At the HSE06 level, the silver copper rhenium oxide AgCuRe2O8 (C2/m) shows a theoretical Eg^dir of 2.25 eV, a theoretical electronic band gap Eg with SOC included of 2.11 eV and a theoretical SOC-corrected minimum direct gap of 2.21 eV.
According to HSE06, the bismuth chromium niobium oxide BiCrNbO6 (Cmm2) has a theoretical Eg^dir of 1.40 eV and a theoretical electronic band gap Eg with SOC included of 0.96 eV.
At the HSE06 level, the actinium bismuth chromium oxide AcBiCr2O6 (R3) shows a theoretical Eg^dir of 3.84 eV and a theoretical electronic band gap Eg with SOC included of 3.35 eV.
According to HSE06, the cobalt palladium bromide CoPdBr4 (C2/c) has a theoretical Eg^dir of 2.34 eV.
At the HSE06 level, K2VBr2Cl4 (I4/m) shows a theoretical Eg^dir of 2.15 eV.
According to HSE06, scheelite-type NaTmMo2O8 (I-4) (remark: 4f levels left out) has a theoretical Eg^dir of 4.55 eV.
At the HSE06 level, OsO(PO4) (C2/c) shows a theoretical Eg^dir of 1.98 eV.
At the HSE06 level, the barium vanadium sulfide BaV6S8 (R-3) shows a theoretical Eg^dir of 0.84 eV.